Simulation summary

We ran DFT-r2SCAN on a tetragonal Ni2KS2(101) slab (space group I4/mmm) and found that its E_vac − E_F is 3.0 eV.
We ran r2SCAN+U on LiV2O5 (space group Pmn21) and found that its shear modulus is 31 GPa and its E is 79 GPa.
We ran DFT-r2SCAN on ZrSnTe4 (space group Cmc21) and found that its calculated density is 5.92 g/cm^3, its formation energy ΔE_cp relative to the most competing phases is -5 meV/atom and its atomization energy per atom is 3.64 eV/atom.
When a tetragonal AlLiGeS4(101) slab (space group I-4) is calculated with DFT-r2SCAN (remark: may be polar), the γ_surf is 0.6 J/m^2.
We ran r2SCAN+DMFT at 480 K with U = 5 eV, J = 0.61 eV and a fixed double counting, paramagnetic on tetragonal Co4Mn3Ge (space group I4/mmm) (u: 5.0, j: 0.61, double counting: fixed, bands: r2scan, kelvin: 480) and found that its paramagnetic DMFT band gap is 0.0 eV, its largest long-lived local moment along one axis in paramagnetic DMFT is 2.96 Bohr magnetons and its maximum instantaneous local moment along a single axis (DMFT) is 3.25 Bohr magnetons.
We ran DFT-r2SCAN on monoclinic In2MgCu2S5 (space group Cm) and found that its ΔE_f is -0.8 eV/atom.
When trigonal Al2CS (space group P-3m1) is calculated with DFT-r2SCAN, the calculated density is 2.56 g/cm^3, the formation energy ΔE_cp relative to the most competing phases is -31 meV/atom and the atomization energy per atom is 5.16 eV/atom.
When an orthorhombic MoSrO3(101) slab is calculated with DFT-r2SCAN, the γ_surf is 1.3 J/m^2.
When Mn5B3 (space group I4/mcm) is calculated with DFT-r2SCAN, the ΔE_f is -0.3 eV/atom.
When trigonal Ca2MgC3O9 (space group P31c) is calculated with diffusion Monte Carlo on cohesion (with LDA's fixed nodes), the atomisation energy per atom calculated with diffusion QMC is 5.87 eV/atom.
We ran DFT-r2SCAN on monoclinic GaSr2GeN (space group P21/m) and found that its calculated density is 4.71 g/cm^3, its formation energy ΔE_cp relative to the most competing phases is -57 meV/atom and its atomization energy per atom is 3.83 eV/atom.
We ran DFT-r2SCAN on orthorhombic CoTh3Si2 (space group Pnma) and found that its ΔE_f is -0.6 eV/atom.
When orthorhombic Pd2Mn (space group Pnma) is calculated with DFT-r2SCAN, the calculated density is 9.96 g/cm^3, the formation energy ΔE_cp relative to the most competing phases is -13 meV/atom, the atomization energy per atom is 4.26 eV/atom and the DOS at the Fermi level is 0.20 per eV per atom.
When rhombohedral Mg2NCl (space group R-3m) (compare: mixture) is calculated with DFT-PBEsol, the GGA-PBEsol atomic volume is 13.88 Å3/atom and the E_form at the PBEsol level is -1.242 eV/atom.
We ran DFT-r2SCAN on the (001) surface of La8Ge5Se (space group I-4) and found that its γ_surf is 0.9 J/m^2.
We ran DFT-r2SCAN on a hexagonal Na2Se(10-11) slab (space group P63/mmc) (remark: perhaps lowered by a distortion) and found that its γ_surf is 0.3 J/m^2.